Calculated properties

DFT-PBEsol run on ilmenite-type LiNbO3 (R-3) finished: modulus of rigidity (Hill average) = 39.88 GPa, Hill-averaged Young's modulus = 104.0 GPa, C11 = 219.7 GPa, C12 = 108.1 GPa, C13 = 20.89 GPa, C33 = 125.4 GPa; vs experiment: LiNbO3 (R3c): Young's modulus = 170 GPa; LiNbO3 (trigonal, R3c): shear modulus = 66.86 GPa (single crystal, 298 K, Hill average of single-crystal constants, adiabatic, ultrasonic pulse)
LAK run on Pb3Se2Te (Immm), (001) surface, 19.8 Å film finished: calculated lowest direct band-gap energy E_dir = 0.733 eV
MACE-MPA-0 (machine-learned potential) run on ZnSb2O6 (P42/mnm), neutral Zn vacancy, 36-atom cell, from the pure elements finished: ΔEf = 5.90 eV
RPBE run on chalcopyrite copper gallium diselenide, (110) facet, 8.0 Å thick layer finished: conduction band minimum below the vacuum level = 3.86 eV; vs experiment: CuGaSe2 (I-42d): electron affinity = 4 eV
DFT-PBE run on NiPtMn2 (I4/mmm) (remark: not the ground state) finished: average volume per atom = 13.9 Å^3/atom
PET-MAD-S 1.6 (machine-learned potential) run on TaVO5 (P2_1/m, monoclinic), (010) facet, 3.7 Å thick layer finished: γ_surf = 0.56 J/m²
DFT-PBE run on CoNiC2O6 (R-3, rhombohedral), substitutional Al on the Ni site, 1 of 4 replaced finished: lattice parameter a = 4.649 Å, c = 14.95 Å, mean dopant–neighbour distance over the 6 closest atoms = 1.945 Å, relative variation of the volume per atom = -0.561 %
PET-OMat-S (machine-learned potential) run on HfVO4 (Cmmm, orthorhombic), (100) facet, 13.1 Å thick layer finished: γ_surf = 0.69 J/m²